Simulation summary

- cubic trimolybdenum silicide (Mo3Si) (Pm-3n), freestanding 0.92-nm-thick (100)-oriented thin film, 7 atomic layers, both faces Mo/Si-terminated: PBEsol on rescaled r²SCAN geometries density of states at the Fermi level 0.711 states/(eV atom)
- otherwise H-covered 4H-SiC(000-1), reaction PH3(g) → PH2* + H* (dissociative adsorption) at two neighbouring top atoms (bare C and bare C), 0.98 nm² cell: rev-vdW-DF2//r²SCAN+rVV10 (remark: not checked against measurements) adsorption energy before reaction (negative if bound) -1.71 eV, reaction energy (from the separated reactants to the product) -4.00 eV
- NbCl5 adsorbed on Si(111), with one H on each top Si atom, coverage 0.87 per nm², intact: r²SCAN+rVV10 (remark: not checked against measurements) adsorption energy (negative if bound) -0.38 eV
- wurtzite gallium nitride (P63mc), defect pair of a substitutional beryllium impurity at the gallium site and a substitutional iron impurity at the gallium site, charge 0, spin 3, about C1 symmetry, nucleus: N with 3 Ga at 1.94 Å, 3.83 Å from the atom with the most spin: r²SCAN on HSE06 geometries (remark: a state with opposed spins is lower; not HSE06's ground state) quadrupole coupling eQVzz/h of ¹⁴N 4.01 MHz, net spin on the atom (in its Voronoi cell) 0.745 electrons
- cubic nickel monoaluminide (NiAl) (Pm-3m), ruthenium diffusion via vacancies, starting from Ru on Al's site and a vacancy of Al, whose lowest pair has Ru moved to Ni's site: r2SCAN Bader charge of Ru (in the lowest state) -2.42 e, magnetic moment of Ru (in the lowest state) 0 μB, relaxation volume (in the lowest state) -5.3 Å³, shortest Ru-Al distance (in the lowest state) 2.47 Å, shortest Ru-Ni distance (in the lowest state) 2.55 Å
- wurtzite aluminum nitride, substitutional cerium impurity at the aluminum site, neutral, 1 unpaired electron, 1e20 defects/cm³: PBEsol (partly with r²SCAN force constants) + T-matrix and Boltzmann transport (remark: the same calculation in r2SCAN missed its lab check; leaves out scattering by the defect's spin or reorientation; sensitive to a small gap between the defect's levels) lattice thermal conductivity at 300 K (perpendicular to c) 101 W/(m K), lattice thermal conductivity at 300 K (along c) 104 W/(m K)
- hydroxylated α-Al2O3(1-102), with 4.1 terminal OH and 4.1 bridging OH per nm², after adsorbing 6.6 HF per nm², removal of one surface atom as AlF3(g), 1.22 nm² cell: rev-vdW-DF2//r²SCAN+rVV10 (remark: not checked against measurements; a rebuilt layer, which a real surface needn't reach; an upper bound; the starting surface has a lower form) removal energy (at the easiest site found, with any ligands taken from the surface) 4.71 eV
- Ge vacancy near the SiO2/Si0.5Ge0.5(001) interface (Si0.5Ge0.5 strained to Si), 2.1 Å into the Si0.5Ge0.5 from interface 1, at a site bonded to 2 Ge + 2 Si: HISS (remark: one site in one model; the defect moves or rebonds away from this site; the carrier is trapped on other atoms nearby; its rebonding leaves an atom further out short of a bond; the same calculation in HSE06 missed its lab check) transition level above valence band of Si0.5Ge0.5 (-1/-2) 0.82 eV
- isolated Ar atom on free-standing pristine single-layer 1H-WSe2: HSE06-D3(BJ) on r²SCAN+rVV10 geometries (remark: r2SCAN+rVV10 missed its lab check on the few such cases measured) adsorption energy (in its physisorption well, negative if bound) -0.123 eV
- the aqueous cleavage of the Ga-As bond of Ga(OH)2(H2O)-AsH2 (a cluster model of GaAs) by HBr, 3 further explicit waters, etchant at 1 mol/L, its parts already together, a path on which the metal first binds the new group: LC-ωPBE-D3(BJ)/SMD//B3LYP-D4 (remark: this method missed its lab check; includes the metal's uptake of water; the metal may hold too few waters) Gibbs energy of the second intermediate relative to the separated reactants (with the bond whole and a new group other than water on the metal, 25 °C) -19.0 kJ/mol
- gas-phase dissociative electron attachment e⁻ + TiH(vinyl)3 → Ti(vinyl)3 + H⁻: B2GP-PLYP-D3(BJ)//ωB97X-D3(BJ) (remark: not checked against measurements) thermochemical threshold energy at 0 K 2.09 eV
- polar orthorhombic (Pca21) HfO2 with Sr on 3.12% of the cation sites and Nb on 6.25% of the cation sites, stress-free, one quasi-random Hf29Nb2SrO64 cell, uniform polarization reversal with oxygen crossing the cation planes, through Pbcm: HSE06 on r²SCAN+rVV10 geometries (remark: not checked against measurements) switching barrier 181.0 meV per formula unit
- gaseous SO2Cl2, name: sulfuryl chloride: binary-encounter-Bethe (BEB) theory on G0W0 levels//ωB97X-D3(BJ) (remark: not checked against measurements) electron energy at the peak of the ionization cross section 84 eV
- tetragonal indium aluminum phosphide InAlP2 (P-4m2), substitutional antimony impurity at the indium site: r2SCAN unpaired electrons (charge +2) 0.0, unpaired electrons (charge +1) 1, unpaired electrons (charge 0) 0.0, unpaired electrons (charge -1) 1, local moment on the Sb atom (charge +1, in its PAW sphere) 0.09 μB, local moment on the Sb atom (charge -1, in its PAW sphere) 0.20 μB
- HZO (HfZrO4) (Pc), defect pair of a substitutional magnesium impurity at the hafnium site and a substitutional tungsten impurity at the hafnium site, polar orthorhombic phase, Hf and Zr in alternate (001) planes, charge +1, spin 1/2, about C1 symmetry, nucleus: Zr with 7 O at 2.02 to 2.28 Å, 2.28 Å from the atom with the most spin: DD-PBE0 on HSE06 geometries (remark: the isotropic part lacks core polarization) axial ⁹¹Zr hyperfine coupling b (A∥ = a + 2b) -0.28 MHz
- a-InGaZnO (In:Ga:Zn = 1:1:2), H atom (of a hydroxyl; nearest O at 0.982 and 2.07 Å; its O has Ga at 1.93 Å (which has 4 O), Zn at 2.06 Å (4 O), In at 2.31 Å (6 O)) at interstitial H (charge +1; as a hydroxyl; nearest metals Ga at 2.4 Å, Zn at 2.5 Å, Ga at 2.7 Å, Zn at 2.8 Å and In at 2.9 Å): HSE06 on r²SCAN geometries (remark: such values missed their lab check, which had only other elements; a learned potential made the glass) quadrupole coupling C_Q of ²H 0.247 MHz, field-gradient asymmetry η 0.01
- amorphous In-Ga oxide (In:Ga = 1:2), Ga atom (bonded to 4 O; 3.16 Å from the defect) at interstitial H (charge -1; as H on metal; nearest metals In at 1.8 Å, In at 2.0 Å, Ga at 2.7 Å, Ga at 2.9 Å and Ga at 3.0 Å): r2SCAN (remark: such values missed their lab check; a learned potential made the glass; usually not the lowest form at this charge) quadrupole coupling C_Q of ⁷¹Ga 13.8 MHz, field-gradient asymmetry η 0.17
- ZnTe (F-43m) with Na on 1.56% of the Zn sites (2.8×10²⁰ cm⁻³), periodic array of neutral dopants, at the undoped r2SCAN+rVV10 lattice, no spin-orbit coupling: LAK on r²SCAN geometries (remark: not checked against measurements) Fermi level below the valence band edge (undoped host with as many holes in jellium) 0.102 eV
- β-Si3N4(0001) with 6.0 NH2 and 6.0 NH per nm², band of the wag of NH2 bonded to Hf and Si (the lower in wavenumber of 2 such; one mode per cell) at the reacting site after the step N-H* + N-HfCl3* → (N)2HfCl2* + HCl (earlier: HfCl4 binds at N-H and loses Cl as HCl), 1.5 nm² cell: r²SCAN+rVV10 (remark: the product may have lower forms; less sure, as it couples to atoms that were held) share of the named motion in the band 79 %
- amorphous In-Ga-Zn oxide (In:Ga:Zn = 2:1:3), Zn atom (bonded to 5 O at 1.95 to 2.41 Å), defect-free, quenched sample 4: HSE06 on r²SCAN geometries (remark: such values missed their lab check; a learned potential made the glass) quadrupole coupling C_Q of ⁶⁷Zn 17.2 MHz
- Cr at the coincidence interface of Cu(111) with bcc Ta(110), one solute atom per 0.78 nm², matched at 14:10 surface cells, rotated by 10.2°, Ta strained by 3.1% and -2.7%: PBEsol (remark: the same calculation in r2SCAN missed its lab check; an idealized interface, with no sites tried inside the Ta; the conductor would break within itself first) Rice-Wang change in the work of separation per solute atom (negative if embrittling) (solute on the Ta fracture surface) 0.60 eV
- fluorinated m-HfO2(-111) at a coverage of 18.3 F atoms nm⁻², O atom (bonded to C) of intact adsorbed CoCp(CO)2, coverage 0.76 per nm²: HSE06 ΔSCF on r²SCAN+rVV10 geometries (remark: its lab check passed, but had no case like this; the surface is metastable, as it has a lower form; a bond of the surface opens) core-level O 1s binding energy (from the vacuum level of the adsorbate-free surface, calibrated to one measured line) 539.49 eV, core-level O 1s binding-energy shift (relative to the substrate's own line) 1.54 eV
- the aqueous conversion of [Cd(H3SiO4)2(H2O)4] (octahedral, singlet, ligand bound by 2 O, protonated at O ×6) to [Cd(H3SiO4)2(H2O)3] (trigonal bipyramidal, singlet, ligand bound by 2 O, protonated at O ×6), balanced by liquid water; ligand, in any protonation state: silicate: r²SCAN-D4/SMD//B3LYP-D4 with no outer waters (remark: not checked against measurements) standard Gibbs energy change at 25 °C 14.9 kJ/mol
- BP (F-43m) with C on 6.25% of the B sites (2.7×10²¹ cm⁻³), periodic array of neutral dopants, at the undoped r2SCAN lattice, no spin-orbit coupling: TASK on r²SCAN geometries (remark: the same calculation in HSE06 missed its lab check) optical effective mass of the electrons 0.429 m_e, unscreened plasma energy 2.93 eV